DFT results

Compound & Symmetry & Theory & Mean distance from Ir to its 8 nearest neighbours [Å] \\
\hline
Ir2CoMo2Si4 & Imm2 & r2SCAN & 2.501 \\
Ir3Mn2CrTi6 & Cmmm & r2SCAN & 2.641 \\